Calculated properties

(100)-oriented orthorhombic Hf0.5Zr0.5O2 on amorphous SiO2, Si atom (bonded to 1 H at 1.57 Å, 2 O at 1.61 to 1.67 Å and 1 Zr at 2.83 Å; bonded to the added H; 0.2 Å into the amorphous SiO2 from the interface) at an O vacancy with added H (charge -1; 0.3 Å into the amorphous SiO2 from the interface) in a stack | r²SCAN ΔSCF on HSE06 geometries (remark: atoms' shifts narrowly missed their lab check; one small model of the interface; the alloy is an ordered stand-in; atoms move off their sites; the frozen core made Si's shifts 12% too large in test molecules) | core-level Si 2p binding-energy shift (relative to the mean line inside the amorphous SiO2 without the defect) -2.42 eV